## Pb₂AsTaO₆ (Pmm2)
HSE results
computed minimum direct band gap: 1.448 eV